Computed values

orthorhombic Al₁₀NiCo₃Ti₂ [#38], +1.6% uniaxial strain along [010], other dimensions held / GGA-PBEsol / calculated band gap 0.00 eV
C50H48N6O2 [P-1] / HSE06+D3(BJ) / calculated band gap 1.30 eV
orthorhombic ZnRh₂Hf₂ [#71] / vdW-DF-cx / calculated band gap 0.00 eV
monoclinic VTiB₂ [#14] / LDA / calculated band gap 0.00 eV
monoclinic WCu₂O₅ [#12] / optB88-vdW / calculated band gap 0.00 eV
tetragonal GaZn₈Ti₁₀Ge [#139] / HSE / calculated band gap 0.00 eV
tetragonal ordered In₀.₂₅Ga₀.₅Al₀.₂₅Sb [#82] / HSE / calculated band gap 1.00 eV
tetragonal CoHf₄Zr [#123], +1.2% uniaxial strain along [001] / r²SCAN / calculated band gap 0.00 eV
Mn4FeCo3 [Pmmm] / GGA-PBEsol / calculated band gap 0.00 eV
cubic PbCd₃Te₄ [#221] / rSCAN / calculated band gap 0.00 eV
rhombohedral LaH₂Br [#166], +2.25% shear strain between [11-20] and [0001] / HSE06+D3 / calculated band gap 3.19 eV
triclinic C₄H₅F₃O₃ [#2] / r2SCAN+D3(BJ) / calculated band gap 5.48 eV
orthorhombic Ti₃TaC₂Si₂ [#25] / OFR2 / calculated band gap 0.00 eV
monoclinic Ag₂CuFr₃P₂ [#12] / r2SCAN+D4+SOC / calculated band gap 1.45 eV
VWIr10 [Imm2] / GGA-PBEsol / calculated band gap 0.00 eV
tetragonal Al₂Pd₅U [#139], +1.5% biaxial strain in the (110) plane / r²SCAN / calculated band gap 0.00 eV
monoclinic TaNa₃F₈ [#15], at 2 GPa / HSE / calculated band gap 6.71 eV
tetragonal Cu₈Ru [#139] / LDA / calculated band gap 0.00 eV
monoclinic Ni₂Pd₂Ti₃P₄ [#6] / HSE / calculated band gap 0.00 eV
monoclinic C₆H₄N₂Se [#14], at 3 GPa / SOGGA11 / calculated band gap 3.26 eV
tetragonal ZnAu₃Y₄ [#123], -2% biaxial strain in the (001) plane / HSE / calculated band gap 0.00 eV
CaIrPb2 [Cmcm], -2% biaxial strain in the (001) plane / HSEsol / calculated band gap 0.00 eV
tetragonal TiCs₂ClBr₅ [#107] / HSE / calculated band gap 2.82 eV
triclinic Mo₂MgCaN₆ [#1] / vdW-DF / calculated band gap 0.32 eV